First-principles data

[r2SCAN+rVV10] Cs3Mg2Cl7 in I4/mmm, #139, at 300 kelvin: ω at 50% κph accumulation = 39 cm-1, ω at 90% κph accumulation = 203 cm-1
[DFT (r2SCAN)] Hg2P3Cl in C2/c, #15, at 600 kelvin: ω at 50% κph accumulation = 42 cm-1, ω at 90% κph accumulation = 257 cm-1